DFT results

PBEsol gives the (0001) surface of La3Co3Sb [P63/m] (6.4 Å film) an E_vac − EF of 3.03 eV.

PBEsol predicts that the (10-11) surface of Ag5Al2 [R-3m] (10.0 Å film) (remark: doubtful: the cells may differ in a second way, such as a distortion that only some of them made, so their differences needn't come from the stated change) has an E_vac − EF of 4.39 eV.

r2SCAN predicts that a (10-10)-oriented slab of MgAl2B6 (about 14 Å thick ({11-20} on the underlying hexagonal axes), with In for the outermost Al) has an E_vac − EF of 4.06 eV.

HSE06 gives the (010) surface of Cd5HgO6 [C2/m] (5.0 Å film) an E_vac − EF of 4.68 eV.

PBEsol gives a (11-20) film of BaPdAs (about 9 Å thick, with Pt for the outermost Pd) an E_vac − EF of 3.40 eV.

PBEsol predicts that the (110) surface of HfTi4C5 [C2/m] (8.8 Å film) has an E_vac − EF of 3.97 eV.

HISS predicts that the (0001) surface of Ba3Sr3Ca [P63/m] (13.7 Å film) has an E_vac − EF of 2.59 eV.

LDA predicts that the (100) surface of ZnGaSnSb3 [Imm2] (8.8 Å film) has an E_vac − EF of 4.66 eV.

HSE06 predicts that the (10-10) surface of FeAl6Si2 [P-62m] (17.3 Å film) (remark: doubtful) has an E_vac − EF of 3.93 eV.

r2SCAN predicts that the (100) surface of BaMgAuGa2 [Imm2] (11.1 Å film) has an E_vac − EF of 3.49 eV.

N12-SX predicts that the (110) surface of ytterbium hexaboride [Pm-3m] (14.5 Å film) has an E_vac − EF of 4.97 eV. As measured, YbB6 (Pm-3m) has a work function of 3.13 eV (thermionic emission).

LDA gives the (110) surface of half-Heusler TiRhSb [F-43m] (6.4 Å film) an E_vac − EF of 4.49 eV.

HSE06 predicts that the (110) surface of Pd3CuIn2 [P4/mmm] (9.2 Å film) has an E_vac − EF of 4.58 eV.

WC predicts that the (001) surface of Nb3Ga2C [P4132] (3.5 Å film) has an E_vac − EF of 3.88 eV.

HSE06 gives the (110) surface of Ti3TaRu2 [P4/mmm] (4.3 Å film) an E_vac − EF of 4.18 eV.

HSE12s gives the (100) surface of Zr2InAl [I-4m2] (8.3 Å film) an E_vac − EF of 3.78 eV.

HSE03 predicts that the (11-20) surface of Hf3RhS6 [R-3] (9.1 Å film) has an E_vac − EF of 4.97 eV.

HSE06 gives the (001) surface of BaMgAg [Pnma] (17.9 Å film) an E_vac − EF of 2.24 eV.

TM predicts that the (100) surface of CrRu2 [Pnma] (5.1 Å film) has an E_vac − EF of 4.69 eV.

PBEsol predicts that the (11-20) surface of CaYTeSe [R3m] (6.3 Å film) has an E_vac − EF of 2.91 eV.

PBEsol gives the (100) surface of Y5Bi4Te [I4/m] (9.8 Å film) an E_vac − EF of 3.70 eV.

v2-sregTM predicts that the (001) surface of ordered LaHf0.5Zr0.5Pt [Ibam] (9.3 Å film) has an E_vac − EF of 3.11 eV.

HLE17 gives a (110)-oriented slab of PdNiCu4 (about 9 Å thick, with Au for the outermost Cu) an E_vac − EF of 5.75 eV.

AM05 gives the (101) surface of platinum silicide [I4/mcm] (8.0 Å film) an E_vac − EF of 4.47 eV. Experiment gives PtSi (Pnma) a work function of 4.97 eV.

PBEsol predicts that the (11-20) surface of PtAg2Cu3 [R3m] (4.1 Å film) has an E_vac − EF of 4.66 eV.

r2SCAN gives a (110) film of FeIr4Zn (about 8 Å thick, with Mn for the outermost Fe) (remark: doubtful) an E_vac − EF of 5.09 eV.

MS0 gives the (10-11) surface of Sc4HfAl2 [R-3m] (8.2 Å film) an E_vac − EF of 2.87 eV.

BLYP gives the (10-10) surface of La3IrSn3Ge2 [P-62m] (6.6 Å film) an E_vac − EF of 1.93 eV.

HISS gives a (100)-oriented slab of CaAgCuSi2 (about 8 Å thick, with Zn for the outermost Ag) (remark: doubtful: the k-mesh, or the interpolation on it, may be too coarse) an E_vac − EF of 3.98 eV.

v2-sregTM gives the (100) surface of TiCoGeSi [Pmn21] (5.7 Å film) an E_vac − EF of 4.53 eV.

PBEsol predicts that the (110) surface of Ti8Nb [I4/mmm] (12.3 Å film) has an E_vac − EF of 4.27 eV.

r2SCAN+SOC gives the (100) surface of BaIrPdIn2 [P4/nmm] (4.7 Å film) an E_vac − EF of 2.77 eV.